hybrid DFT (HSE06) run on zircon-type cerium(IV) orthosilicate finished: calculated minimum direct energy gap = 3.23 eV, calculated SOC-corrected band gap = 3.09 eV
G0W0 from r2SCAN run on Ba8Bi4Rh3IrO20 (P1, No. 1) finished: bandgap calculated with G0W0 = 0.90 eV
DFT (r2SCAN) run on RhV7S14 (P-3, No. 147) finished: ρ_calc = 3.96 g/cc, ΔE vs. competing phases = 52 meV per atom, cohesive energy of the solid = 4.64 eV/atom
r2SCAN+U run on CrVO3 (Ibca, No. 73) finished: OH* binding free energy ΔG_OH = 0.37 eV, overpotential for the oxygen evolution reaction (OER) = 0.48 V, free energy change from *OH to *O = 1.69 eV
r2SCAN+U run on Mn2Ti3SnO12 (P21) finished: bulk elastic modulus = 223 GPa
DFT (PBEsol) run on Li4MgPd4Cu (Cmmm, No. 65) finished: magnetic moment per atom = 0.00 Bohr magnetons per atom
DFT (r2SCAN) run on Nb3O7 (C2/m, No. 12), (001) surface plane finished: workfunction = 3.01 eV
hybrid DFT (HSE06) run on hexagonal lanthanum oxysulphide finished: calculated minimum direct energy gap = 4.45 eV, calculated SOC-corrected band gap = 4.08 eV